r²SCAN gives an O atom (bonded to 1 Ga and 3 Zn; 2.85 Å from the defect) at an O vacancy holding one H (charge +1; as H on metal; the missing O was bonded to 2 Ga and 1 Zn; nearest metals Ga at 1.8 Å, Zn at 1.9 Å, Zn at 2.5 Å, Ga at 3.2 Å and Zn at 3.6 Å) in amorphous Ga-Zn oxide (Ga:Zn = 1:2) (remark: not checked against measurements; a learned potential made the glass; includes a lasting rearrangement of the glass; without the cell's charged background, about 0.2 eV higher per unit of positive charge; with the core hole its sign may differ) an initial-state O 1s binding-energy shift (relative to its element's mean in the defect-free film) of 0.48 eV and an initial-state O 1s binding-energy shift (relative to the same atom without the defect) of -0.01 eV.
r²SCAN+rVV10 gives free-standing rs-MgO(110) (bulk space group Fm-3m, thickness of 16 cation layers) (bare surfaces) (remark: not checked against measurements) a mean bond length of O bound to 4 cations (at the surface) of 2.06 Å and a mean Bader charge of O bound to 4 cations (at the surface) of -1.64 e.
rev-vdW-DF2 gives CH3NH2 adsorbed on the Ni/Si-terminated NiSi(111) surface (remark: this method missed its lab check) an adsorption energy (negative if bound) of -1.47 eV and a formation energy (against CH4(g), NH3(g) and H2(g)) of -0.43 eV.
r²SCAN on r²SCAN+rVV10 geometries gives a surface Ir atom (bonded to H, O and 9 Ir, and to B of the adsorbate; 1.0 Å below the adsorbate-free surface's top heavy atom; one of 2 alike) beside intact adsorbed BH3 on 0.25 ML O(fcc)/Ir(111)-(2×2) (coverage = 0.98/nm2) (remark: at best metastable, as a reacted form is lower) a Bader charge of Ir (ground state) of 0.26 e and a Bader charge of Ir (with the core hole, counting its charge) of 0.09 e.